Simulation summary

| formula | symmetry | case | functional | remark | result |
|---|---|---|---|---|---|
| AlN(10-10), with one F on each top Al and one H on each top N | - | band of the N-H stretch of weakly hydrogen-bonded NH bonded to three Al (6 modes per cell), cell area 0.9 nm² | r2SCAN+rVV10 | not checked against measurements | IR intensity per cell with the field normal to the surface 130 km/mol |
| gas-phase dissociation nPrCHO → CH3CH2CHCHO + H | - | parent molecule: butanal | PBE0-D3(BJ)//ωB97X-D3(BJ) | not checked against measurements | bond dissociation energy at 0 K 3.62 eV |
| amorphous Al2O3 with 7.2 OH/nm² | - | bis(cyclopentadienyl)dihydridomolybdenum adsorbed on a full inhibitor layer of bis(dimethylamino)dimethylsilane (bound by SiMe2(NMe2)2 + H* → SiC4H12N* + C2H7N; 1.8 per nm²), less one molecule per cell,, 1.11 nm² supercell | ωB97M-V//r2SCAN+rVV10 | not checked against measurements; one patch of a glass that a learned potential made; the slab has a lower form | molecular ΔE_ads (negative for binding) -1.24 eV |
| a shorted capacitor of tetragonal (P4mm) PbTiO3 (001) between Pt(001) electrodes | - | 25 cation planes thick, ending in PbO, fcc Pt strained to fit the film, abrupt single-domain model, planes counted from the interface that the polarization points away from | r2SCAN+rVV10 | not checked against measurements | Bader charge averaged over the cations in cation plane 13 1.43 e; Bader charge averaged over the cations in cation plane 14 2.29 e; Bader charge averaged over the cations in cation plane 15 1.43 e; Bader charge averaged over the cations in cation plane 16 2.29 e; Bader charge averaged over the cations in cation plane 17 1.43 e; Bader charge averaged over the cations in cation plane 18 2.29 e |
| orthorhombic Pca2_1 Hf0.5Zr0.5O2 doped with Ge on 6.25% of the cation sites, with uncompensated vacancies on 1.56% of the O sites | - | all stresses relaxed to zero, one SQS model Hf15Zr15Ge2O63, homogeneous (not domain-wall) switching with polar and spacer layers swapped | r2SCAN+rVV10 | not checked against measurements; another path to the same state is lower | ferroelectric switching barrier 81.1 meV per formula unit |
| glassy Si4O5N2 | - | one H2 molecule, at the saddle point of the bottleneck found in one amorphous cell, encircled by 6 Si, 1 N and 5 O atoms, centered 2.11 Å from the closest unperturbed network atom, H and O making the closest contact at 2.17 Å | r2SCAN+rVV10 | a learned potential made the glass | net charge of the molecule from Bader analysis 0.00 e; intramolecular bond distance 0.737 Å; maximum atomic displacement of the glass 0.24 Å; glass strain energy 0.15 eV |
| β-Si3N4(0001) with 6.0 NH2 and 6.0 NH per nm² | - | Si atom (in ClH2Si; bonded to 2 H and Cl, and to N of the surface) of the adsorbed product of the step N-H* + SiH2Cl2 → N-SiH2Cl* + HCl, coverage 0.67 per nm² | r2SCAN+rVV10 | the product may have lower forms | length of the Si–H bond 1.48 Å; length of the Si–Cl bond 2.09 Å; length of the Si-N bond to the substrate 1.68 Å; height relative to the topmost heavy atom of the surface before adsorption 1.6 Å |
| clean Ru(0001) | - | surface Ru atom (bonded to 9 Ru, and to C and Al of the adsorbate; 0.1 Å above the adsorbate-free surface's top heavy atom; one of 2 alike) beside intact adsorbed AlEt3, adsorption density 0.99 nm⁻² | r2SCAN+rVV10 | partly dissociated, with a bond stretched by over 18% | lower end of the Ru–Ru bond-length range 2.63 Å; longest Ru–Ru bond length 2.85 Å; surface–adsorbate Ru–C bond length 2.25 Å; surface–adsorbate Ru–Al bond length 2.52 Å |
| the product complex of the gas-phase abstraction VCl4 + H → VCl3 + HCl | - | triplet | ωB97X-D3(BJ) | - | S_rel (298 K, 1 bar, separated reactants as zero) -74.9 J/(mol K); overall charge on the first reactant's atoms by Hirshfeld (stockholder) partitioning -0.17 e; net unpaired spin population on the atoms from the first reactant 1.99 |
| Si on Hf's site near the interface of amorphous HfO2 on amorphous InGaZnO4 | - | 2.5 Å into the amorphous HfO2 from interface 2, at a site bonded to 6 O | HSE06 | one site in one model | net spin moment of the cell at charge 0 0.00 μB; minimum bond length at the Si atom (Si–O bond), charge state 0 1.619 Å; partial charge of the silicon atom from intrinsic atomic orbitals, charge state 0 1.70 e |
| 0.50 ML O/W(110) in the (2×1) phase (3-fold hollow sites) | - | reaction H2 → H* + H* (on the surface's metal atoms), 1.13 nm² supercell | r2SCAN+rVV10 | - | transition-state distance of the cleaved H-H bond 0.76 Å; lower bound on ν_imag of the transition state 266 cm⁻¹ |
| MoO2Cl adsorbed on Mo(110) | - | - | RPBE//rev-vdW-DF2 | the same calculation in rev-vdW-DF2 missed its lab check; some starts fell apart, so it may be short-lived | adsorbate binding energy (negative = attractive) -3.77 eV; E_form using solid Mo and HCl, H2O and H2 gases as references -2.47 eV |
| gaseous GeH3(SMe)⁻ | - | doublet, anion of: (methanethiolato)germane | ωB97X-D3(BJ) | the ion is at best metastable | ZPE 1.588 eV |
| a-SiO2 slab carrying 1.4 free OH per nm² of surface | - | etch step (*O)3Si(OH) + HF(g) + H2O(g) → (*O)2SiF(OH) + *OH + H2O(g) (HF breaking the Si-O back bond, with H2O as the proton's relay), Si site with initial Si-O bond lengths of 1.62, 1.63, 1.65 and 1.66 Å, cleavage of the 1.66 Å bond, 1.45 nm² surface cell | r2SCAN+rVV10 | not checked against measurements; a lower adsorbed state, with the proton already passed, may exist; one patch of a glass that a learned potential made; one site of one small amorphous model; the surface is metastable, as it has a lower form | pre-reaction coadsorption energy of the two molecules (negative values indicate binding) -1.23 eV |
| clean Co(0001) | - | reaction Ru(EtCp)2 → C14H17Ru* + H* (by C-H scission; Ru(EtCp)2 = bis(ethylcyclopentadienyl)ruthenium) at a full inhibitor layer of acetylacetone (enol) (bound by Hacac → C5H7O2* + ½ H2; 2.7 per nm²), 1.47 nm² supercell | r2SCAN+rVV10 | the inhibitors move aside, over an unknown barrier | partial charge of the reacting Co atom at the transition state from Bader analysis 0.20 e; partial charge of the reacting C atom at the transition state from Bader analysis -0.22 e; partial charge of the reacting H atom at the transition state from Bader analysis -0.17 e |
| gas-phase reaction IrF6 + N2H4 → Ir(NH2NH)F5 + HF | - | - | PW6B95-D3(BJ)//ωB97X-D3(BJ) | the same calculation in ωB97M-V missed its lab check on transition metals' reaction enthalpies; spin-contaminated; strong spin-orbit coupling is left out | H(products) − H(reactants) at 298 K -235.8 kJ mol⁻¹ |
| wurtzite-type Ga0.67Sc0.33N(0001) capacitor with N-terminated TaN(111) electrodes at zero bias | - | monodomain ordered-alloy ferroelectric (zigzag minority-cation chains) 8 cation layers thick, B1 TaN constrained to its in-plane lattice, abrupt interfaces | PBEsol with a finer k-mesh on r2SCAN+rVV10 geometries | the same calculation in HSE06 missed its lab check; the electrode is strained by up to 6.5%; an electrode reconstructed | electron Schottky barrier height with polarization pointing away from the interface 1.32 eV; electron Schottky barrier height with polarization pointing toward the interface 0.98 eV; hole Schottky barrier height with polarization pointing away from the interface 1.70 eV; EF − EV at the interface that the polarisation points towards 2.04 eV |
| the reaction CH3O* → CH3* + O* on Si-terminated MnP-type RhSi(011) (axes b < a < c) | - | - | r2SCAN+rVV10//rev-vdW-DF2 | the same calculation in rev-vdW-DF2 missed its lab check | activation energy (Ea) relative to the adsorbed reactant state 2.42 eV |
| the Ti adatom on Si/Ti-terminated FeB-type TiSi(010) | - | ideal cut | r2SCAN + transition-state theory with r2SCAN vibrations | this method missed its lab check on pure metals' adatoms; its lowest form is Ti on Si's site plus Si adatom; may not be converged with the cell's size; uses lower magnetic states in which it wasn't relaxed; this ideal face wouldn't be stable in equilibrium | log10 D of the defect itself, not weighted by its concentration, in cm²/s at 300 °C along [001] -16.7; log10 of the surface-layer thickness–diffusivity product for mass transport (δD, cm^3 s^-1), 100 °C, along [001], at exact stoichiometry -46.2; log10 of the surface-layer thickness–diffusivity product for mass transport (δD, cm^3 s^-1), 300 °C, along [001], at exact stoichiometry -32.9; log10 of the surface-layer thickness–diffusivity product for mass transport (δD, cm^3 s^-1), 400 °C, along [001], at exact stoichiometry -29.3 |
| amorphous In-Zn oxide (In:Zn = 2:1) | - | In atom (with a share of the trapped electrons; neighbours O at 2.14, 2.16, 2.20 and 2.42 Å; nearest metal In at 2.80 Å; 2.84 Å from the defect) at interstitial H (charge -1; as a hydroxyl; nearest metals In at 2.5 Å, In at 2.8 Å, In at 2.8 Å, In at 3.1 Å and In at 3.4 Å) | HSE06 ΔSCF on r2SCAN geometries | not checked against measurements; a learned potential made the glass; metals trap two of the electrons, and in HSE06 such forms are almost never as stable as charge +1; includes a lasting rearrangement of the glass; without the cell's charged background, about 0.2 eV higher per unit of positive charge | In 3d core-level shift (CLS) from the mean In binding energy in the pristine film -0.43 eV |
| bare a-InGaZnO4 | - | surface Zn atom (bonded to 3 O, and to S of the adsorbate; 1.5 Å below the adsorbate-free surface's top heavy atom; one of 2 alike) beside reacted EtSH (split into C2H5S (on Zn) and H (on O)), adsorption density 0.86 nm⁻² | HSE06 ΔSCF on r2SCAN+rVV10 geometries | its lab check passed, but had no case like this; one small patch, and a learned potential made the glass; its calibration, in a metal, may not carry over; other products may be lower | Zn 2p3/2 core-level binding energy (CLBE, from the surface's pre-adsorption vacuum level, aligned to one measured peak) 1027.40 eV |
| the aqueous equilibrium [Ru(NH2OH)(H2O)5]³⁺ ⇌ [Ru(NH2OH)(OH)(H2O)4]²⁺ + H⁺ | - | ligand, in any protonation state: hydroxylamine | r2SCAN-D4/SMD//B3LYP-D4 with 12 explicit outer waters | the same calculation in ωB97M-V/SMD missed its lab check; the method's mean absolute error on like measurements is 2.6 log units; a structure keeps a stray imaginary mode | ionisation constant pKa at 25 °C -3.0 |
| amorphous In-Ga oxide (In:Ga = 3:1) | - | O atom (bonded to 4 In; 3.75 Å from the defect) at interstitial H (charge -1; as H on metal; nearest metals In at 1.8 Å, In at 1.9 Å, Ga at 2.8 Å, Ga at 3.0 Å and Ga at 3.7 Å) | LAK on r2SCAN geometries | such values missed their lab check; a learned potential made the glass; usually not the lowest form at this charge | ¹⁷O C_Q 1.58 MHz |
| MoO2(NH3)Br adsorbate on the mixed molybdenum/nitrogen termination of beta-Mo2N(001) | - | - | rev-vdW-DF2 | - | maximum Mo–O bond distance in the adsorbate 1.86 Å |
| monoclinic HfO2 | No. 14 | N_{O}, oxygen site having 3 hafnium neighbours, mean distance 2.08 Å, excess of spin-up over spin-down worth 0 μB at charge +3 and 1 μB at charge +2, charge +3 relaxed to a metastable form | HISS + one-dimensional multiphonon theory with HSE06 coupling | one charge is never the lowest (negative U); a lower electronic state was found; the host also self-traps holes; the repulsion is overstated; such values missed their lab check badly, and real capture can be far faster | direct multiphonon hole capture cross-section at 300 K, charge state +2 1.2e-20 cm² |
| the reaction CHCHCHO* → CHCHCH* + O* on Cu(111) | - | - | r2SCAN+rVV10//rev-vdW-DF2 | the same calculation in rev-vdW-DF2 missed its lab check | activation energy (Ea) relative to the adsorbed reactant state 1.41 eV |
| rutile SnO2 | No. 136 | Mg_{Sn}, charge 0, spin 1, about C2v symmetry, nucleus: Sn with 6 O at 2.03 to 2.08 Å, 3.58 Å from the atom with the most spin, mean of 4 alike | PBEsol on HSE06 geometries | not a gapped ground state in this method; the isotropic part lacks core polarization | isotropic component of the tin-119 hyperfine tensor 25.4 MHz; anisotropic ¹¹⁹Sn hyperfine coupling constant b (A∥ = a + 2b) -0.39 MHz |
| ordered Hf0.5Zr0.5O2 | No. 7 | N_{i}, polar orthorhombic phase, Hf and Zr in alternate (001) planes, charge -2, spin 1/2, about C1 symmetry, nucleus: Zr with 1 N at 2.11 Å and 7 O at 2.14 to 2.61 Å, 2.11 Å from the atom with the most spin | r2SCAN on HSE06 geometries | this charge is never the stable one; the isotropic part lacks core polarization; in a test radical the isotropic part was over 25% off the all-electron value | anisotropic component (A∥ − A_iso)/2 of the ⁹¹Zr hyperfine tensor -1.24 MHz |
| 3C-SiC | F-43m | Cl on C's site, in the growth that favours it most, with chemical potentials relative to the elements of -1.8 eV for Cl and -0.59 eV for C | r2SCAN with HSE06 band edges | not converged with the cell's size; not checked against measurements | formation energy (charge +2, Fermi level at VBM) 2.56 eV; formation energy (charge +1, Fermi level at VBM) 4.35 eV |
| Si | - | B_{i}, charge 0, spin 1/2, about Cs symmetry, nucleus: Si with 4 Si at 2.34 to 2.35 Å, 3.48 Å from the atom with the most spin, mean of 2 alike | r2SCAN on HSE06 geometries | this charge is never the stable one; the isotropic part lacks core polarization | isotropic part of the ²⁹Si hyperfine tensor -26.7 MHz; anisotropic HF interaction constant b for ²⁹Si (defined by A∥ = a + 2b) -3.11 MHz |
| third transition state in the aqueous cleavage of the Si-N bond of Si(NH2)2F-NHSiH3 (a cluster model of silicon nitride) by OH⁻ with N(CH3)4⁺ | - | 3 further explicit waters, etchant at 1 mol/L, its parts already together, associative path; at this point: Si-N breaks | B3LYP-D4/C-PCM | - | distance between the central Si and the leaving N 2.422 Å; magnitude of the unstable-mode frequency 143 cm⁻¹ |
| the gas-phase dissociation Ta(iPr)F4⁺ → TaF4 + iPr⁺ | - | - | ωB97M-V//ωB97X-D3(BJ) | not checked against measurements | ΔE of dissociation at 0 K 0.95 eV |